Relaxed structures from a DFT study of the recoil ejection of F from the surface of initially bare Ge(100), with buckled dimers (p(2×2)), then modified (added F: 3.1 per nm²)

They can include metastable forms, forms that only their symmetry keeps from distorting, and reference structures, such as a clean host or a free molecule. Many lattices were held, and may come from another functional. Learned potentials proposed many of the starting structures, and made any amorphous part.

A slab (4 F, 56 Ge and 16 H atoms), relaxed in r2SCAN with the first 32 atoms held:
76
Lattice="11.3135 0 0 0 11.3135 0 0 0 24.8" pbc="T T F"
H 3.683 0.842 2.007
H 9.322 0.855 2
H 4.815 1.974 2.007
H 10.459 1.992 2
H 0.855 3.665 2
H 6.498 3.683 2.007
H 1.992 4.802 2
H 7.63 4.815 2.007
H 3.665 6.511 2
H 9.34 6.498 2.007
H 4.802 7.649 2
H 10.472 7.63 2.007
H 0.842 9.34 2.007
H 6.511 9.322 2
H 1.974 10.472 2.007
H 7.649 10.459 2
Ge 2.828 0 2.938
Ge 8.485 0 2.938
Ge 0 2.828 2.938
Ge 5.657 2.828 2.938
Ge 2.828 5.657 2.938
Ge 8.485 5.657 2.938
Ge 0 8.485 2.938
Ge 5.657 8.485 2.938
Ge 1.414 1.414 4.353
Ge 7.071 1.414 4.353
Ge 4.243 4.243 4.353
Ge 9.899 4.243 4.353
Ge 1.414 7.071 4.353
Ge 7.071 7.071 4.353
Ge 4.243 9.899 4.353
Ge 9.899 9.899 4.353
Ge 5.623 0.034 5.774
Ge 2.841 2.816 5.773
Ge 8.474 2.839 5.759
Ge 5.684 5.629 5.764
Ge 11.28 5.691 5.774
Ge 2.817 8.496 5.759
Ge 8.497 8.473 5.773
Ge 0.028 11.286 5.764
Ge 9.906 1.407 7.105
Ge 1.4 4.258 7.115
Ge 4.249 7.064 7.105
Ge 7.057 9.914 7.115
Ge 7.085 4.229 7.246
Ge 1.428 9.886 7.246
Ge 4.233 1.425 7.284
Ge 9.889 7.082 7.284
Ge 0.022 2.795 8.499
Ge 2.863 5.633 8.5
Ge 5.679 8.451 8.499
Ge 8.52 11.29 8.5
Ge 2.792 0.005 8.725
Ge 5.652 2.866 8.726
Ge 8.448 5.661 8.725
Ge 11.309 8.523 8.726
Ge 7.117 1.366 10.046
Ge 9.948 4.198 10.046
Ge 1.46 7.023 10.046
Ge 4.292 9.854 10.046
Ge 1.254 1.379 10.099
Ge 4.278 4.401 10.103
Ge 6.911 7.036 10.099
Ge 9.935 10.058 10.103
Ge 9.268 2.046 10.955
Ge 3.612 7.702 10.955
Ge 2.39 3.264 11.191
Ge 0.608 5.049 11.234
Ge 8.047 8.921 11.191
Ge 6.265 10.706 11.234
Ge 10.959 0.356 11.774
Ge 5.302 6.013 11.774
F 2.736 2.906 12.893
F 0.196 5.46 12.905
F 8.393 8.563 12.892
F 5.853 11.116 12.905
